aqueous cleavage of the Si-O bond of Si(OH)-O at a corner of the cube Si8O12, whose other corners bear H (a cluster model of SiO2) by OH⁻, 3 further explicit waters, etchant at 1 mol/L, associative path by LC-ωPBE-D3(BJ)/SMD//B3LYP-D4 (remark: this method missed its lab check) -> Gibbs free energy of activation ΔG‡ at 25 °C for the greatest climb from the reactants or any previously reached minimum 71.6 kJ mol⁻¹, base-10 logarithm of the per-bond Eyring rate in s⁻¹ at 25 °C and an etchant concentration of 1 mol L⁻¹ 0.2
Si etch reaction in which OH⁻(aq) accompanied by N(CH3)4⁺(aq) cleaves the Si-Si bond of the model cluster Si(SiH3)(OH)2-SiH3, 3 further explicit waters, etchant at 1 mol/L, its parts already together, associative path by ωB97M-V/SMD//B3LYP-D4 (remark: this method missed its lab check) -> Gibbs free energy of activation ΔG‡ at 25 °C for the greatest climb from the reactants or any previously reached minimum 52.8 kJ mol⁻¹, log10 of the pseudo-first-order Eyring rate constant per bond in s⁻¹ at 25 °C and 1 mol/L preassociated etchant 3.6
the aqueous oxidation of the Ge-H bond of Ge(SiH3)(OH)2-H (a cluster model of SiGe) by HO2⁻, 3 further explicit waters, etchant at 1 mol/L, an alternative to the lowest path found, multistep oxidation by ωB97M-V/C-PCM//B3LYP-D4 (remark: this method missed its lab check; probably too high, as this functional overestimates saddles with a long O-O bond; ωB97M-V's barriers for Ge and SiGe are far above those from measured etch rates) -> Gibbs free energy of activation ΔG‡ at 25 °C for the greatest climb from the reactants or any previously reached minimum 96.8 kJ mol⁻¹
the aqueous cleavage of the Si-Si bond of SiH(OSiH3)2-SiH3 (a cluster model of silicon's native oxide) by HF, 3 further explicit waters, etchant at 1 mol/L, an alternative to the lowest path found, associative path by ωB97M-V/SMD//B3LYP-D4 (remark: this method missed its lab check) -> Gibbs free energy of activation ΔG‡ at 25 °C for the greatest climb from the reactants or any previously reached minimum 89.1 kJ mol⁻¹
aqueous-phase reaction in which the HO2⁻ anion oxidizes the Si-H bond of a SiH(SiH3)2-H cluster used to model silicon, 3 further explicit waters, etchant at 1 mol/L, multistep oxidation by ωB97M-V/SMD//B3LYP-D4 (remark: this method missed its lab check; probably too high, as this functional overestimates saddles with a long O-O bond) -> Gibbs free energy of activation ΔG‡ at 25 °C for the greatest climb from the reactants or any previously reached minimum 85.5 kJ mol⁻¹, base-10 logarithm of the per-bond Eyring rate in s⁻¹ at 25 °C and an etchant concentration of 1 mol L⁻¹ -2.2, Eyring log(k2/M⁻¹ s⁻¹) per bond at 25 °C and infinite dilution -2.2
aqueous cleavage of the Si-Si bond of Si(OSiH3)2(SiH3)-SiH3 (a cluster model of silicon under its native oxide) by water, 3 further explicit waters, in pure water, an alternative to the lowest path found, associative path by PBE0-D3(BJ)/SMD//B3LYP-D4 (remark: this method missed its lab check) -> Gibbs free energy of activation ΔG‡ at 25 °C for the greatest climb from the reactants or any previously reached minimum 92.5 kJ mol⁻¹
the aqueous cleavage of the W-O bond of WO2(OH)-OWO2OH (a cluster model of WO3) by HF2⁻, 3 further explicit waters, etchant at 1 mol/L, a path on which the metal first binds the new group by ωB97M-V/C-PCM//B3LYP-D4 (remark: this method missed its lab check; rough, as its top isn't a saddle; the metal has fewer neighbors than in many solids, so may react far more easily than its film; the metal may hold too few waters; ωB97M-V's barriers on metals are below measured ones; forms with a further bridge, which can be much lower, were left out) -> Gibbs free energy of activation ΔG‡ at 25 °C for the greatest climb from the reactants or any previously reached minimum 51.5 kJ mol⁻¹, base-10 logarithm of the per-bond Eyring rate in s⁻¹ at 25 °C and an etchant concentration of 1 mol L⁻¹ 3.8
Si-O bond-breaking step in PSG wet etching by aqueous OH⁻ (cluster model SiF3-OPO(OH)2), 3 further explicit waters, etchant at 1 mol/L, an alternative to the lowest path found, associative path by LC-ωPBE-D3(BJ)/SMD//B3LYP-D4 (remark: this method missed its lab check) -> Gibbs free energy of activation ΔG‡ at 25 °C for the greatest climb from the reactants or any previously reached minimum 32.7 kJ mol⁻¹
aqueous cleavage of the Si-O bond of SiH3-OSiH3 (a cluster model of hydrogen silsesquioxane) by acid hydrolysis with H3O⁺, 3 further explicit waters, etchant at 1 mol/L, associative path by ωB97M-V/C-PCM//B3LYP-D4 (remark: this method missed its lab check; probably too high, as the hydronium must stay beside the bond) -> Gibbs free energy of activation ΔG‡ at 25 °C for the greatest climb from the reactants or any previously reached minimum 82.3 kJ mol⁻¹, base-10 logarithm of the per-bond Eyring rate in s⁻¹ at 25 °C and an etchant concentration of 1 mol L⁻¹ -1.6
Si-N acid hydrolysis of Si(NHSiH3)(OSiH3)(OH)-NHSiH3 (SiON cluster model) by H3O⁺(aq), 3 further explicit waters, etchant at 1 mol/L, an alternative to the lowest path found, associative path by ωB97M-V/C-PCM//B3LYP-D4 (remark: this method missed its lab check; ωB97M-V's Si-N barriers are far below those from measured etch rates) -> Gibbs free energy of activation ΔG‡ at 25 °C for the greatest climb from the reactants or any previously reached minimum 52.3 kJ mol⁻¹
aqueous cleavage of the Zn-O bond of Zn(OH)(H2O)2-OSn(OH)3 (a cluster model of an oxide of In, Ga, Zn or Sn, such as IGZO or ITO) by H2O2 (keeping its O-O bond), 3 further explicit waters, etchant at 1 mol/L, a path on which the metal first binds the new group by ωB97M-V/SMD//B3LYP-D4 (remark: this method missed its lab check; the metal has fewer neighbors than in many solids, so may react far more easily than its film; the metal may hold too few waters; ωB97M-V's barriers on metals are below measured ones; forms with a further bridge, which can be much lower, were left out) -> Gibbs free energy of activation ΔG‡ at 25 °C for the greatest climb from the reactants or any previously reached minimum 21.8 kJ mol⁻¹, base-10 logarithm of the per-bond Eyring rate in s⁻¹ at 25 °C and an etchant concentration of 1 mol L⁻¹ 9.0
wet-etch step in which aqueous H2PO4⁻ breaks the Al-N bond of the AlN cluster model Al(OH)2(H2O)-NHAl(OH)2(H2O), 3 further explicit waters, etchant at 1 mol/L, a path on which the metal first binds the new group by ωB97M-V/SMD//B3LYP-D4 (remark: this method missed its lab check; the metal has fewer neighbors than in many solids, so may react far more easily than its film; the metal may hold too few waters; ωB97M-V's barriers on metals are below measured ones; forms with a further bridge, which can be much lower, were left out) -> Gibbs free energy of activation ΔG‡ at 25 °C for the greatest climb from the reactants or any previously reached minimum 44.0 kJ mol⁻¹, base-10 logarithm of the per-bond Eyring rate in s⁻¹ at 25 °C and an etchant concentration of 1 mol L⁻¹ 5.1
aqueous-phase acidic Si–F hydrolysis with H3O⁺ in a Si(SiH3)3–F cluster representing silicon after halogen etching, 1 further explicit water, etchant at 1 mol/L, direct path with no adduct by PBE0-D3(BJ)/SMD//B3LYP-D4 (remark: this method missed its lab check; rough, as its top isn't a saddle; with so few waters the separated reactants lie too high, so the etchant seems too reactive) -> Gibbs free energy of activation ΔG‡ at 25 °C for the greatest climb from the reactants or any previously reached minimum 106.7 kJ mol⁻¹, base-10 logarithm of the per-bond Eyring rate in s⁻¹ at 25 °C and an etchant concentration of 1 mol L⁻¹ -5.9
HF-assisted [B(OH)F2-F]⁻ + H2O reaction (B–F bond cleavage, aqueous), 3 further explicit waters, etchant at 1 mol/L, an alternative to the lowest path found, direct path with no adduct by ωB97M-V/SMD//B3LYP-D4 (remark: this method missed its lab check) -> Gibbs free energy of activation ΔG‡ at 25 °C for the greatest climb from the reactants or any previously reached minimum 90.2 kJ mol⁻¹
attack of aqueous F⁻, accompanied by NH4⁺, that breaks the Si–Si bond of the Si cluster model Si(SiH3)2(OH)-SiH3, 3 further explicit waters, etchant at 1 mol/L, its parts already together, associative path by ωB97M-V/SMD//B3LYP-D4 (remark: this method missed its lab check) -> Gibbs free energy of activation ΔG‡ at 25 °C for the greatest climb from the reactants or any previously reached minimum 63.7 kJ mol⁻¹, log10 of the pseudo-first-order Eyring rate constant per bond in s⁻¹ at 25 °C and 1 mol/L preassociated etchant 1.6
the aqueous cleavage of the Si-O bond of Si(OH)3-OSi(OH)F2 (a cluster model of SiO2) by acid hydrolysis with H3O⁺, 3 further explicit waters, etchant at 1 mol/L, associative path by LC-ωPBE-D3(BJ)/SMD//B3LYP-D4 (remark: this method missed its lab check; probably too high, as the hydronium must stay beside the bond) -> Gibbs free energy of activation ΔG‡ at 25 °C for the greatest climb from the reactants or any previously reached minimum 87.7 kJ mol⁻¹, base-10 logarithm of the per-bond Eyring rate in s⁻¹ at 25 °C and an etchant concentration of 1 mol L⁻¹ -2.6
HF-assisted hydrolysis of the Si–N bond in the silicon nitride cluster model Si(NH2)2(OH)-NHSiH3 in aqueous solution, 3 further explicit waters, etchant at 1 mol/L, associative path by ωB97M-V/SMD//B3LYP-D4 (remark: this method missed its lab check; probably overstates the barrier, as another protonated group would leave first; ωB97M-V's Si-N barriers are far below those from measured etch rates) -> maximum Gibbs energy rise from the reactants or any on- or off-path minimum to a later transition state at 25 °C 57.9 kJ mol⁻¹, base-10 logarithm of the per-bond Eyring rate in s⁻¹ at 25 °C and an etchant concentration of 1 mol L⁻¹ 2.6, Eyring log(k2/M⁻¹ s⁻¹) per bond at 25 °C and infinite dilution 9.2
Si(OH)3–NHSi(CH3)3 + H2O (aqueous Si–N cleavage, SiCN cluster model), 3 further explicit waters, in pure water, associative path by LC-ωPBE-D3(BJ)/SMD//B3LYP-D4 (remark: this method missed its lab check; ωB97M-V's Si-N barriers are far below those from measured etch rates) -> Gibbs free energy of activation ΔG‡ at 25 °C for the greatest climb from the reactants or any previously reached minimum 81.5 kJ mol⁻¹, log10 of the pseudo-first-order Eyring rate constant per bond in s⁻¹ at 25 °C in pure water -1.5
the aqueous cleavage of the Si-O bond of SiF3-OSiH3 (a cluster model of SiO2) by F⁻, 3 further explicit waters, etchant at 1 mol/L, an alternative to the lowest path found, associative path by ωB97M-V/C-PCM//B3LYP-D4 (remark: this method missed its lab check; rough, as a constrained structure stands in for a saddle) -> Gibbs free energy of activation ΔG‡ at 25 °C for the greatest climb from the reactants or any previously reached minimum 43.2 kJ mol⁻¹
aqueous-phase Si–N bond cleavage by H2O, assisted by H3PO4, at the Si(OH)2-NH linkage of the ring Si(OH)2NH(SiH2NH)2 (cluster model of silicon nitride), 3 further explicit waters, etchant at 1 mol/L, associative path by ωB97M-V/C-PCM//B3LYP-D4 (remark: this method missed its lab check; ωB97M-V's Si-N barriers are far below those from measured etch rates) -> Gibbs free energy of activation ΔG‡ at 25 °C for the greatest climb from the reactants or any previously reached minimum 49.5 kJ mol⁻¹, base-10 logarithm of the per-bond Eyring rate in s⁻¹ at 25 °C and an etchant concentration of 1 mol L⁻¹ 4.1
aqueous-phase W–O bond scission by HF + H3O⁺ in the WO3 model cluster WO2(OH)-OWO2OH, 3 further explicit waters, etchant at 1 mol/L, its parts already together, an alternative to the lowest path found, a path on which the metal first binds the new group by r²SCAN-D4/SMD//B3LYP-D4 (remark: this method missed its lab check; the metal has fewer neighbors than in many solids, so may react far more easily than its film; the metal may hold too few waters; ωB97M-V's barriers on metals are below measured ones; forms with a further bridge, which can be much lower, were left out) -> Gibbs free energy of activation ΔG‡ at 25 °C for the greatest climb from the reactants or any previously reached minimum 52.8 kJ mol⁻¹
the aqueous cleavage of the Si-O bond of Si(OH)3-OH by HCl, 3 further explicit waters, etchant at 1 mol/L, its parts already together, an alternative to the lowest path found, direct path with no adduct by PBE0-D3(BJ)/SMD//B3LYP-D4 (remark: this method missed its lab check) -> Gibbs free energy of activation ΔG‡ at 25 °C for the greatest climb from the reactants or any previously reached minimum 79.2 kJ mol⁻¹
aqueous cleavage of the Si-Cl bond of Si(OSiH3)2(OH)-Cl (a cluster model of SiO2 with leftover Cl) by F⁻, 3 further explicit waters, etchant at 1 mol/L, an alternative to the lowest path found, direct path with no adduct by ωB97M-V/C-PCM//B3LYP-D4 (remark: this method missed its lab check) -> Gibbs free energy of activation ΔG‡ at 25 °C for the greatest climb from the reactants or any previously reached minimum 37.3 kJ mol⁻¹
aqueous-phase hydrolysis of the Si-O linkage by H3O⁺ in the Si(CH3)(OH)2-OSi(OH)3 cluster representing a low-κ organosilicate dielectric, 3 further explicit waters, etchant at 1 mol/L, associative path by LC-ωPBE-D3(BJ)/SMD//B3LYP-D4 (remark: this method missed its lab check; probably too high, as the hydronium must stay beside the bond) -> Gibbs free energy of activation ΔG‡ at 25 °C for the greatest climb from the reactants or any previously reached minimum 102.7 kJ mol⁻¹, base-10 logarithm of the per-bond Eyring rate in s⁻¹ at 25 °C and an etchant concentration of 1 mol L⁻¹ -5.2